Calculated properties

Formula	Space group	Theory	Remark	Result
Ta-Ni compound Ta2Ni	Fmmm	PET-OMat-S (machine-learned potential)	without LO-TO splitting	highest zone-center phonon frequency 212 cm-1
gold tin antimonide AuSnSb2	Cmmm	HSE	-	formation energy 0.02 eV/atom
Zr3NiO	Cmcm	GGA-PBEsol	-	volume 15.6 Å³/atom
vanadium iron aluminum germanide VFe4AlGe2	R-3m	GGA-PBEsol	-	volume 11.2 Å³/atom